DFT results

IrPdNi₂Ge₂ [P4mm, No. 99] by DFT (r2SCAN) => c-axis resistivity–mean free path product 19.68 10⁻¹⁶ Ω m²
Mg₅S₄Te [I4̄m2, No. 119], -1% biaxial strain in the (001) plane by MACE-MPA-0 (machine-learned potential) => V/N 25 A^3/atom
CaZnGa₂ [Cmcm, No. 63] by LDA (VWN) => electronic density of states near the Fermi level (within about 0.2 eV) 0.370 states/eV per atom
WMoRu [P4/nmm, No. 129] by HSE12s => electronic density of states near the Fermi level (within about 0.2 eV) 0.454 states/eV per atom